DFT results

Within HSE06, Bi2AlSe2BrCl4 [P-1, #2] is found to have a calculated band gap of 1.83 eV.
Within HSE06, C8H8Br2F2 [P2_1/c, #14] is found to have a calculated band gap of 6.15 eV.
Within HSE06, L1₀-ordered AgAu is found to have a calculated band gap of 0.00 eV.
Within r2SCAN+rVV10, K3HCl2 [P-3m1, #164] is found to have a calculated band gap of 4.15 eV.
AcRhPbO [P4/nmm, #129] was studied in HSE06, where its calculated band gap equals 0.00 eV.
Within r2SCAN, Y2Ni2Pt5Al [P4/mbm, #127] is found to have a calculated band gap of 0.00 eV.
ThPdAl [P-62m, #189] was studied in r2SCAN, where its calculated band gap equals 0.00 eV.
BaLa2Te4 [Pnma] was studied in HSE06, where its calculated band gap equals 1.40 eV.
Within r2SCAN, Sc12Co6Sn [Im-3] is found to have a calculated band gap of 0.00 eV.
TaNb2 [Cmmm] was studied in r2SCAN, where its calculated band gap equals 0.00 eV.
Within HSE06, RbTeS3 [P-1, #2] is found to have a calculated band gap of 2.20 eV.
Within HSE06, FrAgNpSe3 [Cmcm, #63] is found to have a calculated band gap of 1.81 eV.
Within HSE06, strontium aluminum fluoride (SrAlF5) [P2_12_12_1, #19] is found to have a calculated band gap of 9.82 eV.
Within GW (G0W0 from r2SCAN), otavite (cadmium carbonate) [R-3c, #167] is found to have a calculated band gap of 5.65 eV.
Na2Mg3(SO4)3(OH)2·4H2O [Cmc21] was studied in HSE06, where its calculated band gap equals 6.98 eV.
Measurements on Cu2CdGeSe4 (Pmn21) find a band gap of 1.2 eV (orthorhombic). wurtzite-stannite copper cadmium germanium selenide was studied in HSE06, where its calculated band gap equals 0.94 eV.